Computed values

| formula | case | theory | result |
|---|---|---|---|
| aqueous [Fe(C6H15NO3)(H2O)5]³⁺ | octahedral, sextet, ligand bound by 1 alcohol O, protonated at alcohol O ×2 and amine N; ligand, in any protonation state: triethanolamine | B3LYP-D4/C-PCM with no outer waters | O–H bond length for the most positively charged H 0.972 angstrom; zero-point energy correction 921.9 kJ/mol; ligancy of Fe 6 |
| monocation [Ce(C$_5$H$_7$O$_2$)$_2$(H$_2$O)$_4$]⁺ in water solution | square antiprismatic, doublet, ligand bound by 4 carbonyl O; ligand, in any protonation state: acetylacetonate | B3LYP-D4/C-PCM with no outer waters | O–H bond length for the most positively charged H 0.970 angstrom; zero-point energy correction 826.4 kJ/mol; ligancy of Ce 8 |
| aqueous [Te(HO2)(OH)3] | seesaw, singlet, ligand bound by 1 O, protonated at O; ligand, in any protonation state: peroxide | B3LYP-D4/C-PCM with no outer waters | O–H bond length for the most positively charged H 0.975 angstrom; zero-point energy correction 148.6 kJ/mol; ligancy of Te 4 |